Calculated properties

crystal; symmetry; theory; average electron effective mass [m₀]
Mn2Mo3O8; P63mc; r²SCAN+U; 8.90